Q: What does r2SCAN+U give for Fe1 Mg1 Mn1 O4 [P4$_1$22]?
A: The density-of-states mass of conduction electrons is 2.0 mₑ, the electron effective density of states (Nc) at room temperature is 7e+19 cm⁻³, the ΔE to next CB (same spin) is 0.00 eV, the absolute energy difference between the majority- and minority-spin conduction band edges is 2.13 eV, the m$_h$ is 9.8 mₑ and the density of states effective mass of holes is 8.7 mₑ.

Q: What does r2SCAN+rVV10 give for F2 I1 Rb1 Tl2 [P2$_1$/m]?
A: The density-of-states mass of conduction electrons is 2.0 mₑ, the electron effective density of states (Nc) at room temperature is 7e+19 cm⁻³, the energy offset of the second conduction band from the first is 0.08 eV, the m$_h$ is 0.97 mₑ, the density of states effective mass of holes is 1.1 mₑ and the effective density of states in the valence band at room temperature is 3e+19 cm⁻³.

Task: estimate the r2SCAN+rVV10 result for C$_{14}$H$_{15}$NO$_2$ [P$\bar{1}$].
Answer: density-of-states mass of conduction electrons 3.2 mₑ, electron effective density of states (Nc) at room temperature 1.4e+20 cm⁻³, energy offset of the second conduction band from the first 0.17 eV, m$_h$ 9.4 mₑ, density of states effective mass of holes 8.5 mₑ and effective density of states in the valence band at room temperature 6.2e+20 cm⁻³

Task: estimate the r2SCAN+rVV10 result for K2ZrBr2Cl4 [C2/m].
Answer: density-of-states mass of conduction electrons 8.8 mₑ, electron effective density of states (Nc) at room temperature 6.5e+20 cm⁻³, energy offset of the second conduction band from the first 0.00 eV, m$_h$ 3.9 mₑ, density of states effective mass of holes 10 mₑ and effective density of states in the valence band at room temperature 8.2e+20 cm⁻³

Task: estimate the r2SCAN meta-GGA result for Be1 K1 Li1 S2 [I$\bar{4}$m2].
Answer: density-of-states mass of conduction electrons 0.48 mₑ, electron effective density of states (Nc) at room temperature 8.2e+18 cm⁻³, energy offset of the second conduction band from the first 1.20 eV, m$_h$ 1.4 mₑ, density of states effective mass of holes 6.5 mₑ and effective density of states in the valence band at room temperature 4.1e+20 cm⁻³

Q: What does r2SCAN+rVV10 give for C14H20FNOS [P21]?
A: The density-of-states mass of conduction electrons is 11 mₑ, the electron effective density of states (Nc) at room temperature is 8.9e+20 cm⁻³, the energy offset of the second conduction band from the first is 0.00 eV, the m$_h$ is 11 mₑ, the density of states effective mass of holes is 11 mₑ and the effective density of states in the valence band at room temperature is 8.7e+20 cm⁻³.

Task: estimate the r2SCAN meta-GGA result for As3 O9 Ru1 [P$\bar{1}$].
Answer: density-of-states mass of conduction electrons 7.7 mₑ, electron effective density of states (Nc) at room temperature 5.3e+20 cm⁻³, ΔE to next CB (same spin) 0.53 eV, absolute energy difference between the majority- and minority-spin conduction band edges 0.03 eV, m$_h$ 8.6 mₑ and density of states effective mass of holes 6.9 mₑ

Task: estimate the r2SCAN+rVV10 result for C$_2$H$_2$F$_3$NO [P2$_1$2$_1$2$_1$].
Answer: density-of-states mass of conduction electrons 16 mₑ, electron effective density of states (Nc) at room temperature 1.6e+21 cm⁻³, energy offset of the second conduction band from the first 0.00 eV, m$_h$ 16 mₑ, density of states effective mass of holes 24 mₑ and effective density of states in the valence band at room temperature 3e+21 cm⁻³